Calculated properties

With r²SCAN+SOC, we obtain for rhombohedral Ag2Zn3 [No. 166] a computed bandgap of 0.00 eV.